DFT results

formula & case & functional & energy of the S = 3/2 state relative to the S = 1/2 state [kJ/mol] \\
\hline
gaseous Ti(C13H28N3)(C5H5)2 (C13H28N3 has SMILES CC(C)N=C([N-]C(C)C)N(C(C)C)C(C)C) & from the crystal with space group P21/c, 4 formula units per primitive cell & r2SCAN on an unrelaxed geometry taken from a crystal & 317 \\